Calculated properties

* Ni (space group Fm-3m, cubic), B_i defect, ferromagnetic, B2H6 and H2 partial pressures of 1 bar each, assuming no compound formation: PBEsol on rescaled RPBE geometries (remark: the same calculation in RPBE missed its lab check on heats of solution; beyond the dilute limit, so only a formal value) common logarithm of the equilibrium B-to-host atom ratio in solid solution at 100 °C 4.6, common logarithm of the equilibrium B-to-host atom ratio in solid solution at 400 °C 4.8, common logarithm of the equilibrium B-to-host atom ratio in solid solution at 800 °C 5.0